Calculations on Ta9O21(AsO4) (No. 82) with r2SCAN + SOC yield a hole-band spin splitting of 3 meV and a magnitude of the conduction-band spin splitting of 0.00 meV.

Calculations on Li3B7O12 (No. 2) with r2SCAN + SOC yield a hole-band spin splitting of 0.00 meV, a valence-band spin-splitting constant of 0.00 eV Å, a magnitude of the conduction-band spin splitting of 0.00 meV and a k-linear conduction-band spin-splitting coefficient of 0.00 eV Å.